polar dissociation of an isolated RuF2Cl2 molecule to RuF2Cl⁺ and Cl⁻ by electron impact by r2SCAN-D4//ωB97X-D3(BJ) (remark: not checked against measurements; a ground state's spin is unsure) → thermochemical threshold energy at 0 K 8.81 eV
the gas-phase dissociative electron attachment e⁻ + BH(NHMe)2 → BH(NHMe) + NHMe⁻ by ωB97M-V//ωB97X-D3(BJ) (remark: not checked against measurements) → thermochemical threshold energy at 0 K 4.91 eV
gas-phase dissociative ionization e⁻ + PMe2(NHtBu) → PMe2⁺ + NHtBu + 2 e⁻ by PBE0-D3(BJ)//ωB97X-D3(BJ) (remark: not checked against measurements) → thermochemical threshold energy at 0 K 11.07 eV
dissociative electron attachment to gas-phase Sn(SiH3)4 forming SiH3⁻ and Sn(SiH3)3 by r2SCAN-D4//ωB97X-D3(BJ) (remark: not checked against measurements) → thermochemical threshold energy at 0 K 1.26 eV
ion-pair process e⁻ + W(C2H4)(CO)4 → [W(CO)4]⁻ + [C2H4]⁺ + e⁻ (gas phase) by B2GP-PLYP-D3(BJ)//ωB97X-D3(BJ) (remark: not checked against measurements) → thermochemical threshold energy at 0 K 10.09 eV
polar dissociation of an isolated GeOF molecule to GeO⁺ and F⁻ by electron impact by CCSD(T)//ωB97X-D3(BJ) (remark: not checked against measurements) → thermochemical threshold energy at 0 K 10.19 eV
gas-phase dissociative electron attachment e⁻ + ZrCl4(OMe2) → ZrCl4⁻ + Me2O by B2GP-PLYP-D3(BJ)//ωB97X-D3(BJ) (remark: not checked against measurements) → thermochemical threshold energy at 0 K -0.72 eV
ion-pair production in the gas phase (e + Cr(OH)2 → Cr(OH)⁺ + OH⁻ + e) by PBE0-D3(BJ)//ωB97X-D3(BJ) (remark: not checked against measurements) → thermochemical threshold energy at 0 K 10.06 eV